Computed values

Within DFT-r2SCAN, V8O (P4_2/mnm, No. 136) is found to have an E_form of -0.5 eV per atom.
Within DFT-r2SCAN, Ta2W2FeB4 (C2/m) is found to have an E_form of -0.6 eV per atom.
Co2AlGe2 (P4/nmm, No. 129) was studied in r²SCAN+rVV10, where its E_form equals -0.1 eV per atom.
BaNi2P8 (Fm-3m, No. 225) was studied in DFT-r2SCAN, where its E_form equals -0.3 eV per atom.
Within DFT-r2SCAN, ordered Sr0.5Ca1.5AlSi3 (P-3m1, No. 164) is found to have an E_form of -0.4 eV per atom.
Within DFT-r2SCAN, PdGaO2 (P63/mmc) is found to have an E_form of -1.4 eV per atom.
GaPON2 (Cc, No. 9) was studied in DFT-r2SCAN, where its E_form equals -1.1 eV per atom.
TlCu3In6SiTe13 (P1, No. 1) was studied in r²SCAN+rVV10, where its E_form equals -0.3 eV per atom.